DFT results

Task: estimate the PBEsol result for a (11-20)-oriented ordered Sn1.5Ge0.5C surface (P3m1, trigonal) (5.6 Å thick film).
Answer: surface energy σ 0.7 J m-2

Task: estimate the PET-OMat-S (machine-learned potential) result for a neutral Si interstitial in β-Si3N4 (P63/m) (28-atom cell, N-rich).
Answer: energy of formation 9.0 eV